| crystal | case | theory | remark | IR intensity per cell with the field normal to the surface [km/mol] |
|---|---|---|---|---|
| α-cristobalite SiO<sub>2</sub>(101) surface with 4.9 single silanol groups per nm² | band of the bend of CH bonded to two C (the 5th highest in wavenumber of 8 such; one mode per cell) at the reacting site after the step O-H* + SiPh(OMe)3 → O-SiPh(OMe)2* + MeOH, 1.6 nm² per periodic cell | rev-vdW-DF2 | not checked against measurements; the product may have lower forms | 0.0 |